According to DFT-PBEsol, Cr_Ag at the 1/2⟨110⟩ edge dislocation in silver (space group #225) (Burgers vector 1/2⟨110⟩, line along ⟨112⟩, glide plane (111), one defect per 9.9 Å of line) has a distance from Cr to its nearest atom (in the bulk) of 2.85 Å, a Löwdin charge of Cr (in the bulk) of 0.24 e and a Hirshfeld moment of Cr (in the bulk) of 3.73 μB.
According to DFT (r2SCAN), Cr on Si's site at the C core of the Frank partial of vacancy type in SiC (space group P63mc) (4H polytype, Burgers vector 1/4[0001], line along ⟨11-20⟩, fault plane (0001), lowest core structure found, one defect per 12.3 Å of line) has a distance from Cr to its nearest atom (at the core, charge 0) of 1.90 Å, a Löwdin charge of Cr (at the core, charge 0) of 1.08 e, a Hirshfeld moment of Cr (at the core, charge 0) of 2.21 μB, a distance of its best site from the core's centre (charge 0) of 2.3 Å and an excess Voronoi volume of its best site in the clean core (charge 0) of 10.4 %.